First-principles data

crystal, space group, system, method, remark, result
In6AsP5, "P31m, #157", +3% shear deformation between [11-20] and [1-100], PBEsol, -, strain-induced change in total energy 2.234 meV per atom; τ_shear 0.924 GPa
Tl2ZnF4, "I4/mmm, #139", +2% biaxial (001) strain at constant perpendicular cell length, PET-MAD-S 1.6 (machine-learned potential), -, strain-induced change in total energy 4.073 meV per atom; avg. in-plane stress (+ = tension) 1.835 GPa
cubic barium titanium oxide, "Pm-3m, #221", +1.5% shear deformation between [001] and [110], rigid-ion Morse (force field), -, strain-induced change in total energy 1.175 meV per atom; τ_shear 1.958 GPa
B5P2Bi2Sb, "R3m, #160", (11-20) in-plane biaxial strain of -2.4%, PET-OMat-S (machine-learned potential), -, strain-induced change in total energy 15.21 meV per atom; avg. in-plane stress (+ = tension) -6.298 GPa
ZnTe, P63mc, +1% biaxial strain in the (0001) plane, r2SCAN, -, strain-induced change in total energy 1.707 meV per atom; avg. in-plane stress (+ = tension) 1.006 GPa
Sc4In2GaN7, I4mm, +1.6% uniaxial strain along [001], PBEsol, -, strain-induced change in total energy 2.157 meV per atom; stress along the uniaxial loading direction (positive for tension) 3.852 GPa
Pd8Te, "I4/mmm, #139", +2.25% uniaxial deformation along [110], MACE-MPA-0 (machine-learned potential), -, strain-induced change in total energy 1.103 meV per atom; stress along the uniaxial loading direction (positive for tension) 1.030 GPa
B5Al3PSb7, "Pmm2, #25", -2.4% uniaxial deformation along [100], MACE-MPA-0 (machine-learned potential), -, strain-induced change in total energy 3.542 meV per atom; stress along the uniaxial loading direction (positive for tension) -2.223 GPa
SnGeSeTe, "R3m, #160", (10-10) in-plane biaxial strain of -2%, PBEsol, -, strain-induced change in total energy 5.522 meV per atom; avg. in-plane stress (+ = tension) -1.679 GPa
moganite (SiO2), C2/c, -3% uniaxial strain along [100], BKS (force field), doubtful, strain-induced change in total energy 3.786 meV per atom; stress along the uniaxial loading direction (positive for tension) -3.252 GPa
Hf2ZrSn2Se10, "P-3m1, #164", (0001) in-plane biaxial strain of +2%, r2SCAN+D3(BJ), -, strain-induced change in total energy 8.481 meV per atom; avg. in-plane stress (+ = tension) 2.607 GPa
Zn4InAlO7, "P63/mmc, #194", -0.8% uniaxial deformation along [1-100], r2SCAN, -, strain-induced change in total energy 0.375 meV per atom; stress along the uniaxial loading direction (positive for tension) -1.209 GPa